First-principles data

Formula, Method, Remark, κAF(300 K) [W/m·K], Thermal diffusivity at room temperature [mm²/s]
amorphous Sb50Ga13Si7S30, r²SCAN+rVV10, a learned potential made the glass; the alloy has partly unmixed; this method failed its lab check; its conductivities tend to be low, 0.159, 0.118